formula & case & functional & remark & zero-point energy correction to the activation barrier from the adsorbed state [eV] & zero-point vibrational energy (ZPVE) correction to the transition state energy with respect to the isolated reactants [eV] & zero-point vibrational energy (ZPVE) correction to the adsorption energy prior to reaction [eV] & vibrational zero-point energy of the separated products relative to the separated reactants [eV] \\
\hline
amorphous InGaZnO4 with 6.9 OH per nm² & reaction O-H* + GaMe3 → O-GaMe2* + CH4 (first ligand exchange), 1.16 nm² cell & r2SCAN+rVV10 & one patch of a glass that a learned potential made & -0.11 & -0.05 & 0.06 & 0.01 \\